(311) antifluorite Be2B surface, d_slab = 11.0 Å; PBE; mean nearest-neighbour distance: 1.916 angstrom; slab thickness between the outermost nuclei: 9.896 angstrom; smallest interatomic separation: 1.786 angstrom
(010) AlGaInP3 surface (Cm), d_slab = 5.9 Å; r²SCAN; mean nearest-neighbour distance: 2.366 angstrom; slab thickness between the outermost nuclei: 4.485 angstrom; smallest interatomic separation: 2.308 angstrom
(11-20) ordered MgSe0.25Te0.75 surface (P3m1), d_slab = 6.8 Å; PBE; mean nearest-neighbour distance: 2.677 angstrom; slab thickness between the outermost nuclei: 4.986 angstrom; smallest interatomic separation: 2.506 angstrom
rock-salt LaAs (Fm-3m), (001) surface, 9.2 Å film; PBEsol; mean nearest-neighbour distance: 3.001 angstrom; slab thickness between the outermost nuclei: 6.056 angstrom; smallest interatomic separation: 2.974 angstrom